Computed values

[PBE+D3(BJ)] Hf2 Se6 Ti1 [P-3m1], +2.4% biaxial strain in the (11-20) plane, other dimensions held: mean distance to the nearest neighbour = 2.635 Å, shortest distance from Se to its first shell of neighbours = 2.585 Å, longest distance from Se to its first shell of neighbours = 2.675 Å
[LDA] H6 La1 Nd1 [R-3m], +1.5% biaxial strain in the (0001) plane, other dimensions held: mean distance to the nearest neighbour = 2.282 Å, shortest distance from La to its first shell of neighbours = 2.363 Å, longest distance from La to its first shell of neighbours = 2.375 Å
[PBE] Ag1 Co1 P4 [P2₁/c], on the lattice of CoAgAs4: mean distance to the nearest neighbour = 2.292 Å, mean distance from the P site to its 4 nearest neighbours = 2.462 Å
[PBE] Au1 Co1 Si2 [Pmn2₁], -3.6% uniaxial strain along [100], other dimensions held: mean distance to the nearest neighbour = 2.335 Å, shortest distance from Si to its first shell of neighbours = 2.294 Å, longest distance from Si to its first shell of neighbours = 2.666 Å
[PBEsol] Co2 Ni3 Pd2 Pt1 [Pmm2], +4.5% shear strain between [001] and [100]: mean distance to the nearest neighbour = 2.489 Å, shortest distance from Ni to its first shell of neighbours = 2.458 Å, longest distance from Ni to its first shell of neighbours = 2.696 Å
[PBEsol] ordered Zn₀.₅Hg₀.₅Se₀.₅Te₀.₅ [P3m1], on the lattice of CdHgSeTe: mean distance to the nearest neighbour = 2.626 Å, mean distance from the Zn site to its 4 nearest neighbours = 2.674 Å
[PBEsol] ordered BaTi₀.₅Zr₀.₅O₃ [P4/mmm], on the lattice of Ba2HfZrO6: mean distance to the nearest neighbour = 2.214 Å, mean distance from the Ti site to its 6 nearest neighbours = 2.052 Å
[PBE] O1 V1 [I4/mmm], +1.8% shear strain between [110] and [001]: mean distance to the nearest neighbour = 2.136 Å, shortest distance from V to its first shell of neighbours = 2.136 Å, longest distance from V to its first shell of neighbours = 2.146 Å